Compound, Space group, Theory, States at the Fermi level [per eV per atom]
Pd6Au5Sn, Immm, r2SCAN meta-GGA, 0.25
cubic Sr3Rh4Sn4, "I-43m, cubic", r2SCAN meta-GGA, 0.45
Ru, R-3m, r2SCAN meta-GGA, 0.82
LaYIn6, P-6m2, r2SCAN meta-GGA, 0.36
Y8C4O3, C2/m, r2SCAN meta-GGA, 0.22
YCm4N5, I4/m, r2SCAN meta-GGA, 0.079
monoclinic VW, "P21/m, monoclinic", r2SCAN meta-GGA, 0.90
monoclinic KTl2NpCl8, "P2/m, monoclinic", r2SCAN+rVV10, 0.087
trigonal Y3As2Se, "P-3m1, trigonal", r2SCAN meta-GGA, 0.24
orthorhombic Au7Zn2Al2, "Imm2, orthorhombic", r2SCAN meta-GGA, 0.23
monoclinic Y4AlSeS2, "P2/m, monoclinic", r2SCAN meta-GGA, 0.37
monoclinic Ga7Al5, "C2/m, monoclinic", r2SCAN meta-GGA, 0.37
Ba2Pd6SbTe, C2/m, r2SCAN meta-GGA, 0.33
ErPdPb, P-62m, r2SCAN meta-GGA, 0.29
orthorhombic LaCrAl4, "Pmma, orthorhombic", r2SCAN meta-GGA, 0.28
tetragonal SrPtCuAs2, "P4/nmm, tetragonal", r2SCAN meta-GGA, 0.25
SrZn2, P63/mmc, r2SCAN meta-GGA, 0.49
MgScTiS4, Imma, r2SCAN meta-GGA, 0.24
CaMnCoAs2, Cm, r2SCAN meta-GGA, 0.32
hexagonal Ti3Ni2IrGa3, "P-62m, hexagonal", r2SCAN meta-GGA, 0.40
monoclinic Sc2CoGe3, "Cm, monoclinic", r2SCAN meta-GGA, 0.48
YNb2Ru5B2, Cmmm, r2SCAN meta-GGA, 0.36
Mg5PdAg6, Immm, r2SCAN meta-GGA, 0.27
tetragonal La2Ni4PdSb3, "P-4m2, tetragonal", r2SCAN meta-GGA, 0.63